Within DFT-r2SCAN, Sr2CeS4 [Pbam] is found to have a r2SCAN gap without the coupling of 1.36 eV.
BaMg2RhIn [P4/mmm] was studied in DFT-r2SCAN, where its volume equals 27.0 Å³/atom.
Within r²SCAN+U, Rb3AcNp2O9 [P-3m1] is found to have an energy of formation of -2.88 eV/atom.
Within DFT-r2SCAN, ZrTiAg2Ge4 [P4mm] is found to have a nearest neighbours (Ag–Ag) of 2.70 Å, a nearest neighbours (Ge–Ge) of 2.70 Å, a nearest neighbours (Ag–Ge) of 2.74 Å, a nearest neighbours (Ti–Ge) of 2.77 Å and a nearest neighbours (Zr–Ge) of 2.80 Å.
Eu2Os3B5 [C2] was studied in DFT-r2SCAN, where its states at the Fermi level equals 0.57 per eV per atom.
Within DFT-r2SCAN, W2Cr4Al3C3 [C2/c] is found to have a largest spin moment within a sphere of 1.50 μB and a best other order less best altermagnet of -136 meV per magnetic atom.
Within r²SCAN+rVV10, NiPS4 [P-1] is found to have a Neel temperature of 22 K, a mean field temperature of 35 K, a Curie Weiss temperature of -32 K, a magnon bandwidth of 25 meV, a fastest magnon speed of 14 km/s and a slowest magnon speed of 4.5 km/s.
Within r²SCAN+rVV10, C9H6BrClO [P21/c] is found to have an electrons per atom (filled shells, C 2p) of 2.7, a band centre from the valence band top (filled shells, C 2p) of -4.57 eV, an electrons per atom (filled shells, H 1s) of 0.7, a band centre from the valence band top (filled shells, H 1s) of -5.36 eV, an electrons per atom (filled shells, O 2p) of 4.6 and a band centre from the valence band top (filled shells, O 2p) of -3.30 eV.
BaSnSiS4 [P21/m] was studied in r²SCAN+rVV10, where its gap slope with pressure equals -334 meV/GPa, its calculated gap slope with log volume equals 6.34 eV, its calculated least direct gap slope with log volume equals 6.53 eV and its hydrostatic bulk modulus equals 19.0 GPa.
Within DFT-r2SCAN, BaNbS3 [Pm-3m] is found to have an energy of formation of -1.70 eV/atom.
Within r²SCAN+rVV10, Y3BiTe2 [Immm] is found to have a mean Bader basin volume (Y) of 17.3 Å³, a mean Bader basin volume (Bi) of 43.5 Å³ and a mean Bader basin volume (Te) of 41.2 Å³.
Sr2Mg15Al2 [R-3m] was studied in DFT-r2SCAN, where its volume equals 24.8 Å³/atom.